Computed values

DFT (PBE) run on ordered Hf₀.₇₅Zr₀.₂₅O₂ (Amm2), under uniaxial strain of +1% in the [001] direction, other dimensions fixed finished: average nearest-neighbor distance = 2.063 angstrom, distance from oxygen to the closest atom in its first coordination shell = 2.058 angstrom, maximum distance from O to its first-shell neighbors = 2.076 angstrom
DFT (PBE) run on ordered AlP₀.₅As₀.₅ (P4̄m2), +3% shear, axes [100] and [001] finished: average nearest-neighbor distance = 2.407 angstrom, distance from arsenic to the closest atom in its first coordination shell = 2.447 angstrom, maximum distance from As to its first-shell neighbors = 2.478 angstrom
DFT (PBE) run on LuNbO4 (Cmmm), on the lattice of LaNbO4 finished: average nearest-neighbor distance = 2.102 angstrom, mean bond length between the Lu site and its 6 nearest neighbours = 2.346 angstrom
DFT (PBE) run on Mo2N (R-3m), -2.25% biaxial strain in the (0001) plane, other dimensions held finished: average nearest-neighbor distance = 2.125 angstrom, distance from nitrogen to the closest atom in its first coordination shell = 2.125 angstrom, maximum distance from N to its first-shell neighbors = 2.125 angstrom
DFT (PBEsol) run on ordered AlSe₀.₅S₀.₅, isolated sheet finished: average nearest-neighbor distance = 2.383 angstrom, geometric thickness (center to center of the outermost atoms) = 4.842 angstrom, a = 3.632 angstrom, mean bond length between the Al site and its 4 nearest neighbours = 2.433 angstrom
DFT-LDA run on Sb₂Se₂Te, isolated sheet, isotropic in-plane strain of -1.6% finished: average nearest-neighbor distance = 2.865 angstrom, geometric thickness (center to center of the outermost atoms) = 7.015 angstrom, distance from antimony to the closest atom in its first coordination shell = 2.762 angstrom, maximum distance from Sb to its first-shell neighbors = 2.951 angstrom
DFT (PBEsol) run on MoReTe4, sheet finished: average nearest-neighbor distance = 2.685 angstrom, geometric thickness (center to center of the outermost atoms) = 4.039 angstrom, a = 3.363 angstrom, lattice constant b = 6.178 angstrom, mean bond length between the Te site and its 3 nearest neighbours = 2.727 angstrom
DFT-LDA run on BaSr₂Sn₃O₆ (C2), cell parameters taken from BaSr₂Co₃O₆ finished: average nearest-neighbor distance = 2.114 angstrom, mean bond length between the Sn site and its 4 nearest neighbours = 2.052 angstrom
DFT (PBEsol) run on LaRu₃Si₂ (P6/mmm), (0001) in-plane biaxial strain of +4.5%, no out-of-plane cell relaxation finished: average nearest-neighbor distance = 2.621 angstrom, distance from ruthenium to the closest atom in its first coordination shell = 2.468 angstrom, maximum distance from Ru to its first-shell neighbors = 2.468 angstrom
DFT (PBEsol) run on ordered W₀.₅Mo₀.₅S₂, isolated sheet, isotropic in-plane strain of -1.5% finished: average nearest-neighbor distance = 2.385 angstrom, geometric thickness (center to center of the outermost atoms) = 3.162 angstrom, distance from molybdenum to the closest atom in its first coordination shell = 2.384 angstrom, maximum distance from Mo to its first-shell neighbors = 2.388 angstrom
DFT (PBE) run on LaYRu₄Sb₄ (C2/m), under uniaxial strain of +1.5% in the [001] direction, other dimensions fixed finished: average nearest-neighbor distance = 2.758 angstrom, distance from ruthenium to the closest atom in its first coordination shell = 2.576 angstrom, maximum distance from Ru to its first-shell neighbors = 2.609 angstrom
DFT (r2SCAN) run on calcite CaCO₃ (R3̄c), +0.75% shear, axes [11̄00] and [0001] finished: average nearest-neighbor distance = 1.505 angstrom, distance from oxygen to the closest atom in its first coordination shell = 1.291 angstrom, maximum distance from O to its first-shell neighbors = 1.291 angstrom
DFT (PBEsol) run on B32 LiGa (remark: doubtful) finished: average nearest-neighbor distance = 2.664 angstrom, a = 6.151 angstrom, mean bond length between the Ga site and its 8 nearest neighbours = 2.664 angstrom; vs lab value: a = 6.208 Å (NaTl type (B32))
DFT (PBEsol) run on ordered GeS₀.₅Se₁.₅, isolated sheet, cell parameters taken from Sn₂SSe₃ finished: average nearest-neighbor distance = 2.552 angstrom, geometric thickness (center to center of the outermost atoms) = 2.908 angstrom, mean bond length between the Ge site and its 6 nearest neighbours = 2.591 angstrom
DFT (PBE) run on RbCdF₃ (Pm3̄m), (110) in-plane biaxial strain of -2.25%, no out-of-plane cell relaxation finished: average nearest-neighbor distance = 2.393 angstrom, distance from cadmium to the closest atom in its first coordination shell = 2.201 angstrom, maximum distance from Cd to its first-shell neighbors = 2.226 angstrom
DFT (r2SCAN) run on AuAg2PdIn (R3m), -3.6% biaxial strain in the (0001) plane, other dimensions held finished: average nearest-neighbor distance = 2.779 angstrom, distance from gold to the closest atom in its first coordination shell = 2.852 angstrom, maximum distance from Au to its first-shell neighbors = 2.919 angstrom